Task: estimate the r2SCAN on HSE06 geometries result for the zirconium-hydrogen pair (Zr_Al–Hᵢ) in corundum (Al₂O₃) (q = -1, S = 1/2, approximately C1 symmetry).
Answer: N↑ − N↓ summed over all Al atoms 0.04 electrons, N↑ − N↓ summed over all H atoms 0.05 electrons, N↑ − N↓ summed over all O atoms 0.26 electrons and N↑ − N↓ summed over all Zr atoms 0.65 electrons

Task: estimate the HSE06 result for Li on Al's site next to Li on Al's site in wurtzite AlN (P63mc) (charge -1, spin 1/2, about C1 symmetry) (remark: the ground state is unsure).
Answer: N↑ − N↓ summed over all Al atoms 0.04 electrons, N↑ − N↓ summed over all Li atoms 0.05 electrons and N↑ − N↓ summed over all N atoms 0.91 electrons